Simulation summary

IrO₁₂Sc₆ (101̄1) (#148) (2 O termination above Sc) was studied in DFT-r2SCAN, where its outward displacement of the outermost O atoms relative to the slab centre equals -0.06 Å.
Within DFT-r2SCAN, Ir₂OY₆ (001) (#14) (a half layer of O termination above 2 Y) is found to have an outward displacement of the outermost O atoms relative to the slab centre of -0.35 Å.